Computed values

crystal & space group & system & method & remark & result \\
\hline
Fm$\bar{3}$m LuS (100) on a R$\bar{3}$c LaAlO$_{3}$ (01$\bar{1}$2) substrate & - & - & r2SCAN+rVV10 & - & minimum interfacial distance 2.00 Å \\
cubic Sc$_{6}$Mg$_{2}$O & Fm$\bar{3}$m, no. 225 & - & PBEsol & - & modulus of elasticity in shear 43 GPa; modulus of elasticity 107 GPa \\
Fm-3m LiF(100) on P-421m BaTe3(001) & - & - & r2SCAN+rVV10 & - & ideal work of separation (W$_{sep}$) 0.145 J m⁻²; minimum interfacial distance 3.10 Å; potential step due to the interface dipole -0.325 eV \\
F-43m ZnSe(110) on Cm AlGa3N4(010) [wurtzite (11-20)] & - & - & r2SCAN+rVV10 & - & ideal work of separation (W$_{sep}$) 0.783 J m⁻²; minimum interfacial distance 1.96 Å; potential step due to the interface dipole 0.201 eV \\
Fm-3m CaF2(111) on P63/mmc Al5C3N(0001) & - & - & r2SCAN+rVV10 with HSE06 band edges & - & VBO (CaF$_{2}$ relative to Al$_{5}$C$_{3}$N) -5.47 eV; CBO (CaF$_{2}$ relative to Al$_{5}$C$_{3}$N) 1.73 eV \\
P$\bar{3}$m1 SnSe$_{2}$ (0001)/P6$_{3}$/mmc BN (0001) heterointerface & - & - & r2SCAN+rVV10 with HSE06 band edges & - & VBO (SnSe$_{2}$ relative to BN) 0.402 eV; CBO (SnSe$_{2}$ relative to BN) -3.85 eV \\
Fm$\bar{3}$m Pt (110) on a Pnma YCrO$_{3}$ (001) substrate & - & - & r2SCAN+rVV10 & this method failed a lab check: work of separation & ideal work of separation (W$_{sep}$) 2.27 J m⁻² \\
BeZnGa4SnGeP8 & P-421m & (111) surface & r2SCAN & may be polar & surface energy σ 1.07 J m⁻² \\